## C15H17NO (P2_1)
r²SCAN+rVV10 results
mh* (∥ b): 2.7 mₑ
m* of holes at 5° from the a-axis: 7.8 mₑ
hole effective mass mh* at 5° from the (001) normal: 40 mₑ

## SrAg2Se2 (I4/mmm)
DFT (r2SCAN) results
effective mass of holes in the a–b plane: 1.2 mₑ
c-axis hole effective mass: 0.81 mₑ

## CsKNaAs (P-3m1)
r²SCAN+rVV10 results
effective mass of holes in the a–b plane: 3.6 mₑ
c-axis hole effective mass: 3.6 mₑ

## CsPu2Cl5 (Immm)
r²SCAN+rVV10 results
hole effective mass along the a axis: 4.3 mₑ
c-axis hole effective mass: 15 mₑ
mh* (∥ b): 41 mₑ

## KNb2Cl11 (P-1)
r²SCAN+rVV10 results
hole mass 17° off the (010) normal: 2.4 mₑ
m* of holes at 14° from the a-axis: 5.7 mₑ

## Cs3HSe (Pmmn)
r²SCAN+rVV10 results
mh* (∥ b): 3.9 mₑ
hole effective mass along the a axis: 4.8 mₑ
c-axis hole effective mass: 7.6 mₑ

## Ca2AgNi2V3O12 (I41/acd)
r²SCAN+U results
effective mass of holes in the a–b plane: 19 mₑ
c-axis hole effective mass: 28 mₑ

## Sr7Br2Cl12 (P-6)
r²SCAN+rVV10 results
effective mass of holes in the a–b plane: 9.8 mₑ
c-axis hole effective mass: 4.9 mₑ

## C7H11NO3S (Cc)
r²SCAN+rVV10 results
mh* (4° from c): 3.0 mₑ
effective hole mass along a direction tilted 4° from the normal to the b–c plane: 5.9 mₑ

## Cs2Li2GeCl6 (C2/m)
r²SCAN+rVV10 results
mh* (4° from c): 1.1 mₑ
mh* (∥ b): 1.6 mₑ
effective hole mass along a direction tilted 4° from the normal to the b–c plane: 15 mₑ

## Ba3ScU2O9 (Cm)
r²SCAN+U results
mh* (∥ b): 14 mₑ

## CaAg6Cl8 (P-3)
r²SCAN+rVV10 results
effective mass of holes in the a–b plane: 3.7 mₑ
c-axis hole effective mass: 3.2 mₑ

## Fr2MoOCl5 (I4mm)
r²SCAN+U+rVV10 results
effective mass of holes in the a–b plane: 8.4 mₑ
c-axis hole effective mass: 5.6 mₑ

## NiCoGeO4 (P4_122)
r²SCAN+U results
effective mass of holes in the a–b plane: 4.6 mₑ
c-axis hole effective mass: 1.6 mₑ

## CaGa2Se2S2 (Cccm)
DFT (r2SCAN) results
mh* (∥ b): 0.38 mₑ
hole effective mass along the a axis: 1.1 mₑ
c-axis hole effective mass: 1.8 mₑ

## C16H17NO2S (P21)
r²SCAN+rVV10 results
effective hole mass along a direction tilted 3° from the normal to the b–c plane: 17 mₑ
mh* (3° from c): 25 mₑ
mh* (∥ b): 48 mₑ